Computed values

Crystal & Symmetry & Case & Method & Remark & Result \\
\hline
monoclinic GaAgCa$_2$N & P2$_1$/m & - & MACE-MPA-0 (machine-learned potential) & - & shear modulus (Hill average) 21.21 GPa; Young's modulus (Hill average) 54.53 GPa; Poisson's ratio (Hill average) 0.286; longitudinal speed of sound in a polycrystal 3.970 km/s; transverse speed of sound in a polycrystal 2.175 km/s; elastic Debye temperature 265.4 K \\
monoclinic GaAl$_3$O$_4$ & C2 & - & AK13 & doubtful & mean electron effective mass 0.87 m_e \\
InAl4As3Sb2 & Cm & (010) surface, 8.4 Å film & HSE06 & - & calculated band gap 1.60 eV \\
rhombohedral Au$_2$InSb(11$\bar{2}$0) surface & R$\bar{3}$m & 10.4 Å thick film & r²SCAN & - & surface energy 0.66 J/m2 \\